We ran r2SCAN+rVV10 on AgCuTiTe3 [C2/m] and found that its elastic constant (C46) is -2.3 GPa. We ran r²SCAN on gamma-copper divanadate and found that its elastic constant (C11) is 161 GPa, its elastic constant (C12) is 68.0 GPa, its elastic constant (C13) is 70.5 GPa, its elastic constant (C22) is 102 GPa, its elastic constant (C23) is 51.9 GPa and its elastic constant (C33) is 122 GPa. When Sc5RhAg4 [P4/mmm, No. 123] is calculated with r²SCAN, the elastic constant (C11) is 123 GPa, the elastic constant (C12) is 89.9 GPa, the elastic constant (C13) is 82.7 GPa, the elastic constant (C33) is 126 GPa, the elastic constant (C44) is 45.5 GPa and the elastic constant (C66) is 42.0 GPa. When Ba2Ca3Pt2 [C2/m, No. 12] is calculated with r²SCAN, the elastic constant (C11) is 24.6 GPa, the elastic constant (C12) is 21.0 GPa, the elastic constant (C13) is 12.0 GPa, the elastic constant (C22) is 53.7 GPa, the elastic constant (C23) is 17.7 GPa and the elastic constant (C33) is 38.9 GPa.